Simulation summary

ordered Ba0.5Ca0.5CO3(010) surface (P21/m, no. 11), film 5.2 angstroms in thickness | DFT-PBEsol | electron affinity 2.15 eV
Ba3SiCl2(100) surface (Immm, no. 71), film 4.7 angstroms in thickness | DFT-r2SCAN | electron affinity 1.63 eV
SbAsTe3 (Pnma, no. 62), 2D slab, number of layers: 1 | HSE06+D3 | electron affinity 3.93 eV
CrBr2 (P42/mnm), (001) surface, 3.7 Å film | HISS | electron affinity 3.68 eV
AgLiC2(11-20) surface (P-6m2, no. 187), film 3.8 angstroms in thickness | optB88-vdW | electron affinity 3.73 eV
ordered Cd0.4Zn0.6S0.2Te0.8(11-20) surface (R3m, no. 160), film 4.3 angstroms in thickness | DFT-HSE06 | electron affinity 2.96 eV
Cu2Y2O5(010) surface (C2/m, no. 12), film 7.8 angstroms in thickness | DFT-PBEsol | electron affinity 4.38 eV
IrF3 (R-3c), (10-10) surface, 7.1 Å film | r²SCAN+rVV10 | electron affinity 5.94 eV
ordered GaAs0.8Sb0.2(100) surface (I-4m2, no. 119), film 8.1 angstroms in thickness | HISS | electron affinity 3.74 eV
SrSeO3(100) surface (Pnma, no. 62), film 6.2 angstroms in thickness | vdW-DF-cx | electron affinity 0.47 eV
gamma-MnO2(001) surface (C2/m, no. 12), film 15.0 angstroms in thickness | DFT-PBEsol (remark: not the ground state) | electron affinity 6.66 eV [experiment: MnO2 (β, P42/mnm): electron affinity = 5.29 eV (pyrolytic, high vacuum after heat treatment)]
ordered Mg0.25Zn0.75Se0.25Te0.75(010) surface (Cm, no. 8), film 4.3 angstroms in thickness | BEEF-vdW | electron affinity 3.37 eV
Ge2O3, neutral Ge vacancy (3-fold site) in a sheet, 30-atom cell | DFT-HSE06 | electron affinity 1.99 eV
TlAuBr4 (C2/m, no. 12), 2D slab, N = 3 layers | DFT-HSE06 | electron affinity 5.69 eV
Tl4CsI5(001) surface (Immm, no. 71), film 12.5 angstroms in thickness | DFT-HSE06 | electron affinity 2.36 eV
ordered Mg0.8Zn0.2Se(11-20) surface (R3m, no. 160), film 8.3 angstroms in thickness | DFT-HSE06 | electron affinity 3.22 eV
K4H3F(100) surface (I4/mmm, no. 139), film 11.0 angstroms in thickness | DFT-PBEsol | electron affinity 0.71 eV
InAgSTe(010) surface (Cc, no. 9), film 4.3 angstroms in thickness | DFT-PBEsol | electron affinity 3.88 eV
TaLaN2O(010) surface (Pmc21, no. 26), film 11.3 angstroms in thickness | DFT-PBEsol | electron affinity 3.69 eV
Sr2SbBr(101) surface (I41/amd, no. 141), film 11.6 angstroms in thickness | WC | electron affinity 1.88 eV
CoAuF6 (P-1, no. 2), 2D slab, number of layers: 1 | HSE12 | electron affinity 6.89 eV
SrKBr3(110) surface (Cmcm, no. 63), film 12.6 angstroms in thickness | WC | electron affinity 2.48 eV
ordered ZrSe0.75Te1.25 (Pm, no. 6), 2D slab, number of layers: 1 | HSE06+D3(BJ) (remark: doubtful) | electron affinity 4.81 eV
ScOI, 2D slab | DFT-r2SCAN | electron affinity 3.72 eV
BiSeBr, 2D slab | DFT (LDA) (remark: doubtful) | electron affinity 4.79 eV
PdNa2H4(100) surface (I4/mmm, no. 139), film 13.1 angstroms in thickness | mTASK | electron affinity 1.74 eV
Cd6S5Te (C2), (100) surface, 12.6 Å film | DFT-r2SCAN | electron affinity 4.25 eV
YF3(0001) surface (P-3c1, no. 165), film 3.5 angstroms in thickness | DFT-HSE06 | electron affinity 1.67 eV
WMoS3Se, sheet | TPSS (remark: doubtful) | electron affinity 4.15 eV
NbRhO4(001) surface (P2/c, no. 13), film 7.7 angstroms in thickness | DFT-r2SCAN | electron affinity 5.63 eV
PtCaH4(100) surface (Immm, no. 71), film 5.8 angstroms in thickness | DFT-r2SCAN | electron affinity 3.36 eV
LiKS, (100)-oriented film, roughly 13 Å in thickness, outermost K sites occupied by Rb | DFT-r2SCAN | electron affinity 0.99 eV